{"formula": "ordered Hf0.5Zr0.5O2", "sg": "P21", "case": "carbon-for-zirconium substitution (C_Zr), atomically ordered alloy", "xc": "HSE06", "d_min(C–O), q = -2 [Å]": 1.29, "C off-site displacement, q = -2 [Å]": 1.64, "d_min(C–O), q = -3 [Å]": 1.36, "C off-site displacement, q = -3 [Å]": 1.59, "d_min(C–O), q = -4 [Å]": 1.36, "C off-site displacement, q = -4 [Å]": 1.60}
{"formula": "polar orthorhombic hafnium(IV) oxide", "sg": "Pca21", "case": "carbon in an interstitial position (C_i)", "xc": "HSE06", "d_min(C–O), q = +4 [Å]": 1.27, "d_min(C–O), q = +2 [Å]": 1.27, "d_min(C–O), q = +1 [Å]": 1.34, "d_min(C–O), q = 0 [Å]": 1.30, "d_min(C–O), q = -1 [Å]": 1.38, "d_min(C–O), q = -2 [Å]": 1.46}